Calculated properties

Bi₂S₆O₂₁ (P1̄, #2) / r2SCAN meta-GGA / shear modulus 18 GPa / Young's modulus 45 GPa
Ho2CuS (Cmcm) / r2SCAN meta-GGA / shear modulus 42 GPa / Young's modulus 109 GPa